First-principles data

Task: estimate the SCAN+rVV10 result for Ga4B2As5Sb (P3m1).
Answer: energy of formation -0.01 eV per atom

Q: What does HSE06+D3(BJ) give for Bi₂Sb₄S₄Te₅ (Cm)?
A: The mean electron mass is 0.15 electron masses.

Task: estimate the SevenNet-l3i5 (machine-learned potential) result for Cr₄CoIr₃C₂ (Cm).
Answer: volume 11.3 Å³ per atom

Task: estimate the HISS result for Y₂IrIn(110) (P4/mmm) (slab thickness = 9.7 Å) (remark: doubtful: it includes the strain energy of another functional's geometry).
Answer: surface energy 1.05 J/m²

Q: What does SevenNet-0 (machine-learned potential) give for Ni₁₂ZnSb₃ (P4/mmm)?
A: The bulk modulus is 183 GPa.

Q: What does HSE06 give for Ti₂FeRh₅B₂ (P4/mbm)?
A: The density of states within about 0.4 eV of the Fermi level is 0.270 states/eV per atom, the spin polarisation near the Fermi level is -32.12 % and the largest spin moment on one atom is 3.482 μB.

Q: What does r2SCAN give for the (100) surface of YPdAuAg (I-4m2) (6.2 Å film)?
A: The work function is 3.79 eV.

Task: estimate the PET-OMat-S+D3(BJ) (machine-learned potential) result for Si incorporated on the P sublattice (site 2 of 2) in Cu₃P₂O₈ (R3) (sublattice concentration 1/4) (remark: not the ground state).
Answer: substitution energy 0.63 eV